DFT results

monoclinic BaAu<sub>2</sub>In<sub>5</sub> in C2/m
functional: DFT-r2SCAN
field gradient Vzz (Au): 5.77 ×10²¹ V/m²
field gradient's asymmetry (Au): 0.80

hexagonal Ti<sub>3</sub>Pt<sub>2</sub>In<sub>3</sub> in P-62m
functional: DFT-r2SCAN
field gradient Vzz (Pt): 7.48 ×10²¹ V/m²
field gradient's asymmetry (Pt): 0.01

Y4InSi in P21/m
functional: DFT-r2SCAN
field gradient Vzz (In): 6.87 ×10²¹ V/m²
field gradient's asymmetry (In): 0.99
quadrupole coupling size (In): 128 MHz
highest NQR line (In): 19.6 MHz
field gradient Vzz (Si): 2.76 ×10²¹ V/m²
field gradient's asymmetry (Si): 0.76

BaHgGa2Br8 in R-3
functional: r2SCAN+rVV10
field gradient Vzz (Hg): -0.25 ×10²¹ V/m²
field gradient's asymmetry (Hg): 0.00

tetragonal Ca<sub>2</sub>RhIr<sub>3</sub>Sb<sub>4</sub> in P-4m2
functional: DFT-r2SCAN
field gradient Vzz (Rh): -1.16 ×10²¹ V/m²

hexagonal RbHgSb in P6<sub>3</sub>/mmc
functional: r2SCAN+rVV10
field gradient Vzz (Hg): 45.6 ×10²¹ V/m²
field gradient's asymmetry (Hg): 0.00

tetragonal Sc<sub>2</sub>NiIr in P4/mmm
functional: DFT-r2SCAN
field gradient Vzz (Ir): -7.48 ×10²¹ V/m²
field gradient's asymmetry (Ir): 0.00
quadrupole coupling size (Ir): 148 MHz
highest NQR line (Ir): 73.8 MHz

monoclinic Mg<sub>8</sub>PdAu<sub>2</sub> in C2/m
functional: DFT-r2SCAN
field gradient Vzz (Au): 8.95 ×10²¹ V/m²
field gradient's asymmetry (Au): 0.85

Ti6IrSn2 in P-62m
functional: DFT-r2SCAN
field gradient Vzz (Ir): 46.7 ×10²¹ V/m²
field gradient's asymmetry (Ir): 0.04
quadrupole coupling size (Ir): 922 MHz
highest NQR line (Ir): 461 MHz

tetragonal SrIrPtGa<sub>2</sub> in P4/nmm
functional: DFT-r2SCAN
field gradient Vzz (Ir): 25.3 ×10²¹ V/m²
field gradient's asymmetry (Ir): 0.00

tetragonal Sc<sub>2</sub>HfIr<sub>9</sub> in P4/mmm
functional: DFT-r2SCAN
field gradient Vzz (Hf): -1.20 ×10²¹ V/m²
quadrupole coupling size (Hf): 97.4 MHz
highest NQR line (Hf): 20.9 MHz

hexagonal TcIr in P-6m2
functional: DFT-r2SCAN
field gradient Vzz (Ir): -7.40 ×10²¹ V/m²
field gradient's asymmetry (Ir): 0.00
quadrupole coupling size (Ir): 146 MHz
highest NQR line (Ir): 73.0 MHz

tetragonal BaIr<sub>4</sub>In<sub>2</sub>Sn<sub>4</sub> in I-42m
functional: DFT-r2SCAN
field gradient Vzz (Ir): -10.7 ×10²¹ V/m²
field gradient's asymmetry (Ir): 0.38

NiAuBi4 in C2/c
functional: r2SCAN+rVV10
field gradient Vzz (Au): 11.3 ×10²¹ V/m²
field gradient's asymmetry (Au): 0.39

rhombohedral Cs<sub>2</sub>K<sub>2</sub>HgBi<sub>2</sub> in R-3m
functional: r2SCAN+rVV10
field gradient Vzz (Hg): -61.3 ×10²¹ V/m²
field gradient's asymmetry (Hg): 0.00
quadrupole coupling size (Hg): 574 MHz
highest NQR line (Hg): 287 MHz

Ca2NiIrSb2 in Ibam
functional: DFT-r2SCAN
field gradient Vzz (Ir): -9.16 ×10²¹ V/m²
field gradient's asymmetry (Ir): 0.23
quadrupole coupling size (Ir): 181 MHz
highest NQR line (Ir): 91.2 MHz